First-principles data

Compound	Symmetry	System	Method	Remark	Result
amorphous In-Ga-Zn oxide (In:Ga:Zn = 2:1:1)	-	In atom (bonded to 4 O; 3.33 Å from the defect) at an O vacancy (charge +2; the missing O was bonded to 3 In and 1 Zn; nearest metals In at 2.2 Å, In at 2.6 Å, Zn at 2.7 Å, In at 2.7 Å and In at 3.3 Å)	HSE06 on r2SCAN geometries	such values missed their lab check, which had only other elements; a learned potential made the glass; includes a lasting rearrangement of the glass	nuclear quadrupole interaction constant C_Q(¹¹⁵In) -262 MHz
Si2N2O	Cmc21	F on O's site next to a vacancy of Si, in its lowest form at each charge	DD-r2SCAN	the supercell may bias an open shell's anisotropy; not checked against measurements	lowest eigenvalue of the elastic dipole tensor in charge state -2, with the Fermi level at the VBM (positive for lattice expansion) 3.4 eV; elastic dipole tensor, middle principal component, q = -2, E$_{F}$ at VBM, positive if the defect expands the lattice 8.3 eV; P$_{1}$ in the -2 charge state for E$_{F}$ = E$_{v}$ (elastic dipole principal values ordered P$_{1}$ ≥ P$_{2}$ ≥ P$_{3}$, positive for dilatation of the crystal) 12.5 eV
Al(CH$_{3}$)$_{3}$ adsorbed on the Al/Sc-terminated (111) surface of Al$_{3}$Sc at an acetylacetonate precoverage of 2.5 nm⁻²	-	2.03 nm² cell, acac: acetylacetonate	r2SCAN+rVV10//rev-vdW-DF2	the same calculation in rev-vdW-DF2 missed its lab check on clean surfaces; the layer rearranges into a higher form than its reference, and a lower one may exist; the clean surface's cell may differ in width	weakening of adsorption relative to the clean surface (positive if weaker) 0.26 eV
amorphous Si3N4 with 4.3 NH2 and 4.3 NH per nm²	-	reaction [C5HF6O2]* + HfCl4 → Cl* + [C5HF6O2]HfCl3 at a full inhibitor layer of hexafluoroacetylacetone (enol) (bound by Hhfac + NH2* → C5HO2F6* + NH3; 1.7 per nm²), less one molecule per cell,, 1.16 nm² cell	optB88-vdW//r2SCAN+rVV10	not checked against measurements; from a constrained structure, not a true saddle; its edge-sharing tetrahedra may be unusually reactive; one patch of a glass that a learned potential made; other bonds change too; the slab has a lower form	apparent activation energy relative to the separated reactants 0.30 eV; E$_{TS}$ − E$_{IS}$, with the adsorbed state as initial state (IS) 2.12 eV
halite-structured AlN with a cation-site Zn occupancy of 12.5% and compensating nitrogen vacancies making up 4.17% of the N sublattice	-	stress-free, one quasi-random Al42Zn6N46 cell	LDA	not checked against measurements	a 4.050 Å
Mg/Ta co-substituted wurtzite AlN with cation-site fractions of 16.7% Mg and 8.33% Ta	-	(0001) film at -2% biaxial strain, one quasi-random Al36Mg8Ta4N48 cell	r2SCAN+rVV10	not checked against measurements	basal-plane static dielectric constant at fixed strain 8.23; static dielectric tensor component ε$_{33}$ at fixed strain 9.78
hydroxylated m-ZrO$_{2}$($\bar{1}$11) with 4.5 bridging OH/nm²	-	bis(ethylcyclopentadienyl)ruthenium adsorbed on a full inhibitor layer of bis(dimethylamino)dimethylsilane (bound by SiMe2(NMe2)2 + H* → SiC4H12N* + C2H7N; 2.3 per nm²), less one molecule per cell,, 1.33 nm² cell	HSE06-D3(BJ)//r2SCAN+rVV10	not checked against measurements	molecular adsorption energy (negative if bound) -1.35 eV
loss of one H atom from adsorbed CH$_{3}$OH to the Al/Co-terminated CoAl(110) surface, leaving CH$_{3}$O* and H*	-	-	r2SCAN+rVV10//rev-vdW-DF2	the same calculation in rev-vdW-DF2 missed its lab check; the slab's lower magnetic state isn't used	barrier height from the adsorbed reactant to the transition state 0.38 eV; transition-state energy relative to the gas-phase reactant -0.27 eV
Zn/W co-substituted wurtzite AlN with cation-site fractions of 12.5% Zn and 4.17% W	-	stress-free, one quasi-random Al40Zn6W2N48 cell	LDA	-	piezoelectrically stiffened longitudinal sound velocity along the c axis 9.10 km/s
GaN (P63mc) with Sn on 6.25% of the Ga sites (2.7×10²¹ cm⁻³)	-	periodic array of neutral dopants, at the undoped r2SCAN lattice, no spin-orbit coupling	TASK on r2SCAN geometries	the same calculation in HSE06 missed its lab check	Burstein–Moss shift of the undoped host at the same electron concentration in the rigid-band approximation 2.227 eV; optical effective mass of the undoped host in the rigid-band approximation at the same electron concentration 0.603 m_0; ħω_p (unscreened, undoped host in the RBA, equal electron density) 2.51 eV
an isolated pair of neutral N and Kr atoms	-	lowest electronic state found, the interaction energy over the bare nuclei's repulsion	scalar-relativistic r2SCAN	not checked against measurements	Coulomb screening function at an internuclear distance of 1.5 Å 0.00213; Coulomb screening function at an internuclear distance of 1.6 Å 0.00171; Coulomb screening function at an internuclear distance of 1.8 Å 0.00136; Coulomb screening function at an internuclear distance of 2 Å 0.00107; Coulomb screening function at an internuclear distance of 2.2 Å 0.000623; Coulomb screening function at an internuclear distance of 2.4 Å 0.000345
amorphous mixed oxide of indium, gallium and zinc in the atomic proportions 1:3:2	-	Zn atom (neighbours O at 1.92, 1.97 and 2.31 Å; H at 1.57 Å; nearest metal Zn at 2.93 Å; 1.57 Å from the defect) at an O vacancy holding one H (charge -1; as H on metal; the missing O was bonded to 1 In, 1 Ga and 1 Zn; nearest metals Zn at 1.8 Å, In at 2.3 Å, Ga at 2.8 Å, Zn at 3.2 Å and Ga at 3.5 Å)	LAK ΔSCF on r2SCAN geometries	not checked against measurements; a learned potential made the glass; metals trap two of the electrons, and in HSE06 such forms are almost never as stable as charge +1; includes a lasting rearrangement of the glass; without the cell's charged background, about 0.2 eV higher per unit of positive charge	XPS chemical shift ΔE$_{b}$ of the Zn 2p level relative to its mean in the defect-free film 0.16 eV
scission of the Si-N bond of Si(NH$_{2}$)$_{3}$-NHSiH$_{3}$ (a Si3N4 model cluster) by HF$_{2}$⁻ in aqueous solution	-	3 further explicit waters, etchant at 1 mol/L, associative path	DLPNO-CCSD(T)/CBS//B3LYP-D4 plus ωB97M-V/SMD solvation	this method missed its lab check	Gibbs free energy of the reactant complex relative to the separated reactants at 25 °C 25.4 kJ mol⁻¹; Gibbs free energy of the first transition state (Si-F bond formation) relative to the separated reactants at 25 °C 35.5 kJ mol⁻¹; free energy of intermediate 1 (adduct) at 25 °C with respect to the separated reactants -22.7 kJ mol⁻¹; ΔG of the second intermediate vs. separated reactants (adduct, 25 °C) 36.7 kJ mol⁻¹; G(TS3, H transfer) − G(isolated reactants) at 25 °C 45.5 kJ mol⁻¹; ΔG(INT3, adduct) vs. separated reactants at 25 °C 11.7 kJ mol⁻¹
low-density amorphous InGaZnO$_{4}$ (4.75 g/cm³)	-	O atom (bonded to 1 Ga and 2 Zn; 3.67 Å from the defect) at interstitial H (charge -1; as a hydroxyl; nearest metals Zn at 2.5 Å, In at 2.9 Å, Ga at 3.3 Å, Ga at 3.4 Å and Zn at 3.6 Å)	LAK on r2SCAN geometries	such values missed their lab check; a learned potential made the glass; it may ionize in a larger cell; metals trap two of the electrons, and in HSE06 such forms are almost never as stable as charge +1	electric quadrupole coupling constant C_Q of the O-17 nucleus 4.06 MHz
gas-phase dissociation SnH3(NHtBu) → SnH3 + NHtBu	-	-	r2SCAN-D4//ωB97X-D3(BJ)	not checked against measurements	energy required to break the bond at T = 0 K 2.62 eV
Ti(HI)(NH)I adsorbed on N/Ti-terminated TiN(100)	-	-	RPBE//rev-vdW-DF2	the same calculation in rev-vdW-DF2 missed its lab check	reaction energy to form it from solid titanium and gaseous HI, NH$_{3}$ and H$_{2}$ -1.76 eV
EI fragmentation Pd(OH)$_{2}$ + e⁻ → [OH]⁺ + Pd(OH) + 2e⁻ (gas phase)	-	-	PBE0-D3(BJ)//ωB97X-D3(BJ)	not checked against measurements	thermodynamic threshold (T = 0 K) 15.48 eV
an interstitial H2 molecule in amorphous In-Ga-Zn oxide (In:Ga:Zn = 10:1:1)	-	mean over sites beside voids	HISS + transition-state theory with r2SCAN prefactors	a learned potential made the glass; not checked against measurements	lg of the lowest-barrier H$_{2}$ → metal–H + hydroxyl rate in s⁻¹, 0 charge state, 100 °C 5.6; lg of the lowest-barrier H$_{2}$ → metal–H + hydroxyl rate in s⁻¹, 0 charge state, 250 °C 7.4; lg of the lowest-barrier H$_{2}$ → metal–H + hydroxyl rate in s⁻¹, 0 charge state, 400 °C 8.4
W	Im$\bar{3}$m	in shear on (112) along [-1-11], other stresses relaxed	RPBE	the same calculation in r2SCAN missed its lab check	theoretical strength in shear τ$_{th}$ (first local maximum of the Cauchy stress) 16.7 GPa
O-transfer step from adsorbed HCO to the Ru(10$\bar{1}$5) surface, HCO* → CH* + O*	-	-	r2SCAN+rVV10//rev-vdW-DF2	not checked against measurements	ΔE$_{rxn}$ (species adsorbed separately) -1.07 eV
monoclinic Ga$_{2}$O$_{3}$	-	Os substitutional on Ga, in its lowest form at each charge	HSE06	the supercell may bias an open shell's anisotropy; not checked against measurements	ΔE^f (q = +1, E$_{F}$ = E$_{v}$, hydrostatic, ΔV/V$_{0}$ = -1.5%) 57 meV; ΔE^f (q = +1, E$_{F}$ = E$_{v}$, hydrostatic, ΔV/V$_{0}$ = +1.5%) -55 meV; ΔE$_{form}$ (-2% biaxial strain, (001) plane, q = +1, E$_{F}$ at VBM) 122 meV; ΔE$_{form}$ (+2% biaxial strain, (001) plane, q = +1, E$_{F}$ at VBM) -34 meV; ΔE$_{f}$ (q = +1, E$_{F}$ = E$_{VBM}$) at -1% strain under uniaxial stress along [100] -7 meV; ΔE$_{f}$ (q = +1, E$_{F}$ = E$_{VBM}$) at +1% strain under uniaxial stress along [100] 9 meV
the gas-phase ion-pair formation e⁻ + BCl2(StBu) → BCl2⁻ + StBu⁺ (rearranged) + e⁻	-	-	PBE0-D3(BJ)//ωB97X-D3(BJ)	not checked against measurements	thermodynamic threshold (T = 0 K) 9.46 eV
Cl-terminated Si(001)-(2×1)	-	band of the Ge-Si stretch of Si bonded to three Cl and Ge (mixed with the skeletal bend at Si bonded to three Cl and Ge; symmetric Si-Cl stretch of Cl bonded to Si; one mode per cell) at the reacting site after the step SiCl2(g) + Cl* → SiCl3* (at a surface Ge atom next to Si), 2.4 nm² cell	GGA-PBEsol	the product may have lower forms	harmonic frequency 312 cm⁻¹
gas-phase reaction Mg(EtCp)2 + HF → Mg(EtCp)F + EtCpH	-	-	ωB97M(2)//PBE0-D3(BJ)	not checked against measurements; the reactants first form a complex; the barrier from the reactants' complex may be much higher	enthalpy of activation at 298 K (one step, relative to separated reactants) -25.4 kJ mol⁻¹
baddeleyite-type (P21/c) HfO$_{2}$ with Sc substituting 6.25% of the cations, dopant-compensating vacancies on 1.56% of the O sites and additional uncompensated vacancies on 1.56% of the O sites	-	stress-free, one quasi-random Hf30Sc2O62 cell	HSE06	not checked against measurements	mean static relative permittivity at constant strain 16.9; one third of the trace of the optical dielectric tensor 4.37; lowest principal clamped static permittivity ε^S 14.5; middle principal static relative permittivity at fixed strain 17.3; largest principal low-frequency dielectric constant, clamped (fixed strain) 18.8
CuAl$_{2}$	I4/mcm	vacancy-mediated Cr diffusion, on Al's site, paired with a vacancy of Al	r²SCAN	-	net Bader charge of the Cr atom in the transition state 0.46 e; magnetic moment of Cr at the transition state 3.61 Bohr magnetons; transition-state relaxation volume -1.0 Å3; nearest chromium-copper distance at the transition state 2.64 Å; nearest chromium-aluminum distance at the transition state 2.70 Å
single gas-phase pair of neutral Sb and W atoms	-	lowest electronic state found, head-on collision, by centre-of-mass energy	scalar-relativistic ωB97M-V	not checked against measurements	distance of closest approach at 300 eV 0.993 Å; distance of closest approach at 1000 eV 0.744 Å; distance of closest approach at 3000 eV 0.549 Å
hydroxylated w-ZnO(0001) with a bridging OH coverage of 5.6 nm⁻²	-	Si atom (in ClH2Si; bonded to 2 H and Cl, and to O of the surface) of the adsorbed product of the step O-H* + SiH2Cl2 → O-SiH2Cl* + HCl, coverage 0.92 per nm²	r2SCAN ΔSCF on r2SCAN+rVV10 geometries	its lab check passed, but had no case like this; the slab has an unscreened polarization field; the slab's own field lowers the top's lines by roughly 0.2 eV against the substrate's; the product may have lower forms	binding energy E$_{b}$ of the silicon 2p3/2 level with respect to the vacuum level of the surface without adsorbates (calibrated to one measured line) 105.43 eV
TaN	Fm-3m	in shear on (110) along [1-10], other stresses relaxed	RPBE	the same calculation in r2SCAN missed its lab check; in r2SCAN the structure is unstable, or nearly so, even before it's strained; earlier instabilities weren't tested	theoretical strength in shear τ$_{th}$ (first local maximum of the Cauchy stress) 18.7 GPa
Si–O bond cleavage in Si(OSiH$_{3}$)F$_{2}$-OSiH$_{3}$ (SiO$_{2}$ cluster model) by two HF molecules in aqueous solution	-	3 further explicit waters, etchant at 1 mol/L, its parts already together, associative path	LC-ωPBE-D3(BJ)/SMD//B3LYP-D4	this method missed its lab check; in ωB97M-V/SMD it lies below a neighboring minimum, so is no barrier from that side	Gibbs free energy of TS2 (2 H transfers) relative to the separated reactants at 25 °C 42.0 kJ mol⁻¹
non-polar orthorhombic (Pbcn) HfO2 with N on 6.25% of the anion sites and compensating vacancies on 3.12% of the O sites	-	stress-free, Hf32O58N4 cell	r2SCAN+rVV10	not checked against measurements	calculated bandgap energy (counting any defect levels) 3.46 eV
gaseous SiF4(NH3)	-	name: amminetetrafluorosilicon	ωB97X-D3(BJ)	-	zero point energy (ZPE) 1.422 eV